COOH* → COH* + O* on Rh(100)
functional: RPBE//rev-vdW-DF2
activation barrier relative to the adsorbed reactant: 1.05 eV

the reaction CH3CHCH2N(CH3)CH3* → CH3CHCHN(CH3)CH3* + H* on Al-terminated Ni2Al3(10-11)
functional: RPBE//rev-vdW-DF2
activation barrier relative to the adsorbed reactant: 1.13 eV

transfer of one hydrogen atom from SiH<sub>3</sub>CH<sub>3</sub>* to the surface, leaving SiH<sub>2</sub>CH<sub>3</sub>*, on Cl-modified NiSi(111) (Ni/Si-terminated, 6.9 preadsorbed Cl/nm²), simulation cell of 1.16 nm² in the surface plane
functional: RPBE//rev-vdW-DF2
remark: the saddle has no imaginary mode on a rigid slab; the surface itself rearranges; the reactant is unbound in this method, so this means little
activation barrier relative to the adsorbed reactant: 0.46 eV

HfH(NH<sub>2</sub>)Cl* → Hf(NH<sub>2</sub>)Cl* + H* on Hf/N-terminated HfN(100)
functional: optB88-vdW//rev-vdW-DF2
remark: the same calculation in rev-vdW-DF2 missed its lab check
activation barrier relative to the adsorbed reactant: 0.69 eV

reaction SiCl<sub>4</sub>* → SiCl<sub>3</sub>* + Cl* on Ni-terminated δ-Ni<sub>2</sub>Si(100) (axes b < a < c) precovered with 5.7 CO per nm², simulation cell of 1.05 nm² in the surface plane
functional: optB88-vdW//rev-vdW-DF2
remark: the same calculation in rev-vdW-DF2 missed its lab check on clean surfaces' barriers; the layer rearranges into a higher form than its reference, and a lower one may exist
activation barrier relative to the adsorbed reactant: 0.68 eV

the reaction CH3OH* → CH3O* + H* on Mo(110) precovered with 10.7 O per nm², 1.12 nm² cell
functional: r2SCAN+rVV10//rev-vdW-DF2
remark: the same calculation in rev-vdW-DF2 missed its lab check on clean surfaces' barriers; the layer has a lower arrangement that the search missed
activation barrier relative to the adsorbed reactant: 0.73 eV
E<sub>TS</sub>(covered) − E<sub>TS</sub>(clean), both relative to the gas phase: 0.26 eV

the reaction Ru(acac)2(CO)2* → Ru(CH3C(O)CHC(CH2)O)(acac)(CO)2* + H* on Ru(0001) precovered with 23.9 B per nm², 1.59 nm² cell, acac: acetylacetonate
functional: rev-vdW-DF2
remark: this method missed its lab check on clean surfaces' barriers; the surface itself rearranges; the search may have missed a lower arrangement of the layer
activation barrier relative to the adsorbed reactant: 1.27 eV
apparent activation energy relative to the gas-phase reactant: -0.69 eV
E<sub>TS</sub>(covered) − E<sub>TS</sub>(clean), both relative to the gas phase: 2.15 eV

the reaction Ir(C2H4)2(acac)* → Ir(CH3C(O)CC(CH3)O)(C2H4)2* + H* on Ir(211) precovered with 5.5 H per nm², 1.82 nm² cell, acac: acetylacetonate
functional: RPBE//rev-vdW-DF2
remark: the reactant is unbound in this method, so this means little
activation barrier relative to the adsorbed reactant: 1.09 eV